Simulation summary

1. TiAl$_{2}$ (Cmmm), v$_{Ti}$–O$_{i}$ pair, with lattice parameters ordered a < b: r²SCAN (remark: not checked against measurements) ΔE$_{f}$ relative to the most stable O site (Al-rich limit set by E$_{f}$ = 0 for a native defect) 0.04 eV, ΔE$_{f}$ relative to the most stable O site (Ti-rich limit set by E$_{f}$ = 0 for a native defect) 1.58 eV, ΔE$_{f}$ relative to the most stable O site (midpoint chemical potentials) 0.81 eV